DFT results

Compound & Space group & Case & Functional & Remark & ΔE_f [eV] & measured \\
\hline
triclinic AlGaIn4As6 & P1, triclinic & neutral indium vacancy (site 1 of 4), 36-site supercell, all Δμ = 0 relative to the elemental phases & PET-OMat-S (machine-learned potential) & - & 2.95 & - \\
rock-salt TiN & - & neutral oxygen at an interstitial site, Ti-rich case, periodic cell with 32 atoms & r2SCAN & - & 2.15 & - \\
Mg3NF3 & Pm-3m & neutral N interstitial, 28-atom cell, from the pure elements & PBEsol & - & 4.40 & - \\
monoclinic ordered ZnS0.6Te0.4 & C2, monoclinic & neutral zinc vacancy (site 3 of 3), 40-site supercell, all Δμ = 0 relative to the elemental phases & r2SCAN & - & 2.78 & - \\
Si & I41/amd & neutral Si vacancy, under -0.8% of biaxial strain in the (001) plane, 32-atom cell, from the pure elements & SevenNet-l3i5 (machine-learned potential) & - & 2.09 & Si (Fd-3m): vacancy formation energy = 3.6 eV (EPR) \\
2H-AlN & - & neutral lithium at an interstitial site, Al-rich case, periodic cell with 36 atoms & PBE & doubtful: it includes the strain energy of another functional's geometry & 4.18 & - \\
orthorhombic ordered In0.25Ga0.75Sb0.75As0.25 & Amm2, orthorhombic & neutral copper at an interstitial site, 32-site supercell, all Δμ = 0 relative to the elemental phases & PBE & - & 1.07 & - \\
triclinic Sb6SeTe8 & P1, triclinic & neutral antimony vacancy (site 1 of 6), 30-site supercell, all Δμ = 0 relative to the elemental phases & PBEsol+D3(BJ) & doubtful: it includes the strain energy of another functional's geometry & 1.75 & - \\
monoclinic ordered Mg0.2Hg0.2Zn0.6S & Cm, monoclinic & neutral zinc vacancy (site 3 of 3), 30-site supercell, all Δμ = 0 relative to the elemental phases & PBEsol & doubtful: it includes the strain energy of another functional's geometry & 3.96 & - \\
tetragonal ordered Ba0.5Sr0.5TiO3 & P4mm, tetragonal & neutral oxygen vacancy (site 3 of 4), 30-site supercell, all Δμ = 0 relative to the elemental phases & PBEsol & - & 5.34 & - \\
orthorhombic ordered MoS1.5Se0.5 & Pmn21, orthorhombic & neutral sulfur-on-selenium antisite, 24-site supercell, all Δμ = 0 relative to the elemental phases & LDA & doubtful: it includes the strain energy of another functional's geometry & -0.63 & - \\
orthorhombic Ta2MgO6 & Pmn21, orthorhombic & neutral magnesium vacancy, 36-site supercell, all Δμ = 0 relative to the elemental phases & PBE & doubtful: it includes the strain energy of another functional's geometry & 7.61 & - \\
monoclinic ordered Ge0.25Si0.75O2 & C2, monoclinic & neutral silicon vacancy (site 2 of 2), 24-site supercell, all Δμ = 0 relative to the elemental phases & PBE+D3 & doubtful: it includes the strain energy of another functional's geometry & 14.57 & - \\
orthorhombic Cd3Se2Te & Cmc21, orthorhombic & neutral tellurium vacancy, 36-site supercell, all Δμ = 0 relative to the elemental phases & PBEsol & - & 2.59 & - \\
VTaSe4 & P-6m2 & neutral Se vacancy (next to 3 V), 24-atom cell, from the pure elements & PET-OMat-S (machine-learned potential) & doubtful: it includes the strain energy of another functional's geometry & 1.74 & - \\
antifluorite Mg2Ge & - & neutral germanium-on-magnesium antisite, Mg-rich case, periodic cell with 24 atoms & PET-OMat-S (machine-learned potential) & - & 2.03 & - \\
hexagonal PtMo & P-6m2, hexagonal & neutral platinum-on-molybdenum antisite, (0001) biaxial strain ε = -1%, 36-atom cell, Pt-rich limit & PBEsol & - & -0.54 & - \\
Sn2SiGe3 & P3m1 & neutral Sn vacancy (site 2 of 2), 24-atom cell, from the pure elements & SevenNet-l3i5 (machine-learned potential) & - & 1.29 & - \\
Ga4C3 & R-3m & neutral C vacancy (4-fold site), 28-atom cell, C-rich & PBE+D3(BJ) & doubtful: it includes the strain energy of another functional's geometry & 0.66 & - \\
trigonal WTaTiN3 & P3m1, trigonal & neutral nitrogen vacancy (next to 3 Ta and 3 W), 24-site supercell, all Δμ = 0 relative to the elemental phases & PET-OMat-S (machine-learned potential) & - & 2.42 & - \\
trigonal TiZrHfN3 & P3m1, trigonal & neutral zirconium vacancy, 24-site supercell, all Δμ = 0 relative to the elemental phases & SevenNet-l3i5 (machine-learned potential) & - & 2.72 & - \\
SnSi4C5 & Cm & neutral Cu interstitial, 30-atom cell, from the pure elements & SevenNet-l3i5+D3(BJ) (machine-learned potential) & - & 3.07 & - \\
HfSe2 & - & neutral selenium vacancy in a sheet, Hf-rich case, periodic cell with 36 atoms & MACE-MPA-0 (machine-learned potential) & - & 0.67 & - \\
marcasite FeS2 & Pnnm & neutral Cu interstitial, 24-atom cell, Fe-rich & SCAN & doubtful: it includes the strain energy of another functional's geometry & 3.46 & - \\
Pb2Ir2O7 pyrochlore & - & neutral iridium vacancy, 44-site supercell, all Δμ = 0 relative to the elemental phases & PBEsol & - & 4.92 & - \\
orthorhombic ordered Hf0.75Ti0.25O2 & Fmm2, orthorhombic & neutral titanium interstitial, 24-site supercell, all Δμ = 0 relative to the elemental phases & PBE & - & 1.93 & - \\
hexagonal Ru3YB2 & P6/mmm, hexagonal & neutral yttrium vacancy, 36-site supercell, all Δμ = 0 relative to the elemental phases & PET-MAD-S 1.6 (machine-learned potential) & - & 4.10 & - \\
monoclinic ordered Ge0.5Si0.5O2 & C2, monoclinic & neutral fluorine at an interstitial site, 36-site supercell, all Δμ = 0 relative to the elemental phases & PBEsol & - & 0.13 & - \\
trigonal ordered Hf0.5Zr0.5Se1.5Te0.5 & P3m1, trigonal & neutral selenium vacancy (site 3 of 3), 24-site supercell, all Δμ = 0 relative to the elemental phases & vdW-DF-C09 & doubtful: it includes the strain energy of another functional's geometry & 4.08 & - \\
zinc-blende BiGa & - & neutral gallium-on-bismuth antisite, Ga-rich case, periodic cell with 32 atoms & PET-OMAD-S (machine-learned potential) & - & 0.69 & - \\
tetragonal SrLiN & P42/mmc, tetragonal & neutral nitrogen interstitial, 24-site supercell, all Δμ = 0 relative to the elemental phases & PBE & - & 0.72 & - \\
rhombohedral Al4Ga3P7 & R3m, rhombohedral & neutral gallium-on-aluminum antisite (site 2 of 4), 42-site supercell, all Δμ = 0 relative to the elemental phases & LDA & doubtful: it includes the strain energy of another functional's geometry & 0.43 & - \\